With optB88-vdW//rev-vdW-DF2, we obtain for CH3N(CH)CH2 adsorbed on Al/Ru-terminated RuAl(110) (remark: the same calculation in rev-vdW-DF2 missed its lab check) a ΔE$_{f}$ (vs. CH$_{4}$(g), NH$_{3}$(g), H$_{2}$(g)) of 2.78 eV. Calculations on an In atom (bonded to 5 O; 3.90 Å from the defect) at an O vacancy holding two H (charge 0; as two H on metals; the missing O was bonded to 2 In and 1 Ga; nearest metals In at 1.8 Å, Ga at 2.0 Å, In at 2.9 Å, Zn at 3.1 Å and In at 3.3 Å) in In-Ga-Zn oxide (amorphous, 3:1:1 metal atomic ratio) with HSE06 on r2SCAN geometries (remark: such values missed their lab check, which had only other elements; a learned potential made the glass; includes a lasting rearrangement of the glass) yield an indium-115 quadrupolar coupling C_Q of -273 MHz. With r2SCAN, we obtain for C replacing O next to Sc replacing Hf in ferroelectric orthorhombic hafnium(IV) oxide (most favourable atomic arrangement for each defect charge) (remark: not checked against measurements) a ΔV$_{rel}$ (q = +3, E$_{F}$ = E$_{V}$) of 8.2 Å³, a defect relaxation volume in charge state +3 at E$_{F}$ = E$_{CBM}$ of 13.5 Å³, a dE_f/dε_∥ ((001) biaxial strain, tension positive, charge state +3, E$_{F}$ = E$_{VBM}$) of -160 meV/% and a strain coefficient of the formation energy for uniaxial stress along [100], tension positive, charge state q = +3, E$_{F}$ = VBM of -76 meV/%. With ωB97M-V/SMD//B3LYP-D4, we obtain for the second intermediate in the aqueous cleavage of the Si-O bond of Si(CH3)2-O in the ring Si(CH3)2O(SiH2O) (a cluster model of a low-k organosilicate) by H3PO4 (3 further explicit waters, etchant at 1 mol/L, associative path; at this point: adduct) a Wiberg index of the scissile Si–O bond to the leaving group of 0.49, an intrinsic atomic orbital (IAO) charge on the Si center of 1.66 e and a net atomic charge of the leaving O from IAO population analysis of -0.83 e. With HSE06-D3(BJ)//r2SCAN+rVV10 with a ωB97M-V cluster correction, we obtain for the etch step (*Si)3Si(OH) + HF(g) + HF(g) → (*Si)2SiF(OH) + *SiH + HF(g) (HF breaking the Si-Si back bond, with a second HF as the proton's relay) on Si(111) surface with each topmost Si atom capped by a single OH (in-plane cell area of 1.15 nm²) (remark: not checked against measurements; a better way to the gas may need less) a desorption energy of the gas-phase product of 0.42 eV. Calculations on one extra Ge atom in porous carbon-doped silicon oxide (SiCOH) with two methyl groups for each three Si (charge state +2, averaged over the lowest-energy site in each cell) with r2SCAN (remark: this method missed its lab check; the glass is a bond-switching model) yield a nearest-neighbour distance from Ge of 2.04 Å. With HSE06, we obtain for Si replacing Sb next to a Sb monovacancy in gallium(III) antimonide-I (most favourable atomic arrangement for each defect charge) (remark: not checked against measurements) a formation energy relative to the unstrained crystal at +1.5% hydrostatic volume strain, charge +2, Fermi energy at the valence band edge of -76 meV, an E$_{f}$(ε) − E$_{f}$(0) for charge state q = +2 with E$_{F}$ at the VBM, biaxial strain ε = +2% in the (001) plane, most favorable orientation of 121 meV and a formation energy at +1% strain under [110] uniaxial stress relative to the unstrained crystal, charge state +2, energetically most favourable orientation, Fermi level at the valence band maximum of 29 meV. Calculations on an O vacancy holding one H in amorphous In-Nb oxide (In:Nb = 5:1) (charge 0, with H bonded to In at 1.84 Å, In at 1.93 Å, and 2.51 Å from the nearest O) with r2SCAN (remark: a learned potential made the glass) yield a Q$_{B}$(H) of -0.43 e. With r2SCAN, we obtain for a Zn atom (bonded to 4 O; 3.48 Å from the defect) at an O vacancy holding one H (charge +1; as H on metal; the missing O was bonded to 1 In, 1 Ga and 2 Zn; nearest metals Zn at 1.8 Å, Zn at 1.9 Å, In at 2.2 Å, Ga at 2.3 Å and Zn at 3.4 Å) in In-Ga-Zn oxide (amorphous, 2:1:3 metal atomic ratio) (remark: not checked against measurements; a learned potential made the glass; without the cell's charged background, about 0.2 eV higher per unit of positive charge; with the core hole its sign may differ) a Zn 1s BE shift (initial state only) vs. mean Zn BE of the defect-free film of -0.30 eV and an initial-state Zn 1s core-level binding energy shift relative to the same atom in the defect-free structure of 0.08 eV. With rev-vdW-DF2, we obtain for an ordered monolayer of the alcohol C10H5F17O (R-OH → RO* + ½ H2, R = 1H,1H,2H,2H-perfluorodecyl) on clean Cu(111) single-crystal surface (grafting density 2.6 molecules/nm², 1 per simulation cell) (remark: not checked against measurements) a per-molecule reaction energy ΔE$_{r}$ (from the uncoated surface and gaseous reactant, ΔE$_{r}$ < 0 favorable) of -0.78 eV, an area-normalised energy of reaction between the uncoated substrate and the vapour (negative when exothermic) of -2.0 eV/nm² and a bare-substrate work function of 5.08 eV. Calculations on *Mo(OH)Cl$_{4}$ + *H → *MoCl$_{4}$ + *H$_{2}$O over Mo/N-terminated β-phase Mo$_{2}$N(001) with rev-vdW-DF2 (remark: this method puts whole depositions too far uphill) yield an energy of reaction with all species adsorbed separately of 0.41 eV. Calculations on RhCl3 adsorbed on a MnP-type RhSi(011) slab (axes b < a < c), Si-terminated and precovered with 8.2 I per nm² (1.58 nm² of surface per periodic cell) with rev-vdW-DF2 (remark: the layer rearranges into a higher form than its reference, and a lower one may exist) yield a shortest Rh–Si bond length between adsorbate and surface of 2.27 Å, a shortest Cl–Rh bond length between adsorbate and surface of 2.43 Å, a shortest Cl–Si bond length between adsorbate and surface of 2.26 Å and a longest rhodium-chlorine bond length in the adsorbate of 2.54 Å.